First-principles data

Compound & Space group & Method & Remark & Result \\
\hline
rhombohedral In$_{3}$B$_{2}$As$_{4}$Sb & R3m, No. 160 & DFT-LDA & - & calculated E$_{g}$ 0.00 eV \\
tetragonal ordered Mg$_{0.5}$Zn$_{0.5}$Se & I$\bar{4}$2d, No. 122 & mTASK & - & electron band mass 0.26 m0 \\
In2GaAlAs4 & R3m & SCAN & doubtful: it includes the strain energy of another functional's geometry & formation energy -0.38 eV atom⁻¹ \\
rhombohedral LiIn$_{2}$NbO$_{6}$ & R3, No. 146 & mTASK & - & electron band mass 1.66 m0 \\